Computed values

Formula; System; Theory; Wiberg index for the partially formed Zr-Cl bond
TS1 for aqueous HCl cleavage of the Zr-N bond in ZrF3-NHZr(OH)3, a cluster for the oxidised Zr nitride surface; "3 further explicit waters, etchant at 1 mol/L, its parts already together, a path on which the metal first binds the new group; at this point: Zr-Cl forms"; ωB97M-V/SMD//B3LYP-D4; 0.13